{"compound": "TlTaO4", "space_group": "P2/c", "method": "r²SCAN shifted to the HSE06 gap", "refractive index nb at 589 nm": 2.25, "refractive index at 8° from [001] at a wavelength of 589 nm": 2.29, "589 nm index of refraction with vibration direction approximately normal to (100)": 2.38}
{"compound": "Cu6NbVSe8", "space_group": "P-42m", "method": "DFT (r2SCAN)", "magnitude of CQ(V) [MHz]": 0.235, "highest zero-field quadrupole resonance frequency of the V nuclei [MHz]": 0.050}
{"compound": "SrPd", "space_group": "Cmcm", "method": "DFT (r2SCAN)", "formation enthalpy [eV atom⁻¹]": -0.61}
{"compound": "VO2(IO3)", "space_group": "Cc", "method": "hybrid DFT (HSE06)", "calculated band gap [eV]": 3.33}